First-principles data

* Zr2Co2In (space group #127): revTPSS net magnetic moment μ 0.0 μB/atom
* TiSn2O6 (space group #136): r2SCAN+U+rVV10 net magnetic moment μ 0.0 μB/atom
* NaSbS2 (space group #12): HSE06+D3 net magnetic moment μ 0.0 μB/atom
* Ca3Ir2O9 (space group R-3c): r2SCAN net magnetic moment μ 0.0 μB/atom
* Mg3CrN4 (space group #31): r2SCAN net magnetic moment μ 0.0 μB/atom
* BaSi4O9 (space group P321): HSE06 net magnetic moment μ 0.0 μB/atom
* skutterudite IrP3 (space group #204): r2SCAN net magnetic moment μ 0.0 μB/atom
* Ce4Fe3B6 (space group #166): r2SCAN net magnetic moment μ 0.0 μB/atom
* Dy2CuS (space group #63): r2SCAN (remark: 4f moments left out) net magnetic moment μ 0.0 μB/atom
* LuPt (space group Pnma): r2SCAN net magnetic moment μ 0.0 μB/atom
* chalcopyrite Ga2SbAs: HSEsol net magnetic moment μ 0.0 μB/atom
* Zr4N (space group #164): r2SCAN net magnetic moment μ 0.0 μB/atom